Task: estimate the rigid-ion Morse (force field) result for BaCaTi2O6 (space group Amm2) (+1.5% biaxial strain in the (010) plane) (remark: doubtful).
Answer: mean atomic volume 12.4 Å³ per atom

Q: What does DFT-PBEsol give for iridium cobalt ruthenium silicide (IrCo2RuSi4) (space group Pmmm, No. 47) (under 5 GPa)?
A: The mean atomic volume is 11.5 Å³ per atom.

Q: What does DFT (r2SCAN) give for SnSi7C2Ge6 (space group R3m) (-1.6% biaxial strain in the (0001) plane)?
A: The mean atomic volume is 18.7 Å³ per atom.

Task: estimate the HSE06+D3 result for AgNCO (space group Cmcm, No. 63) (under 6 GPa).
Answer: mean atomic volume 12.9 Å³ per atom